Simulation summary

Calculations on AlW(1 1 1) [Fd-3m] (t_film = 10.8 Å) with mBEEF yield a workfunction of 4.75 eV.
Calculations on BiCoZr3 [P21/m] with r²SCAN+rVV10 yield a density of electronic states g(E) within roughly 0.2 eV on either side of the Fermi level of 0.778 states/eV per atom.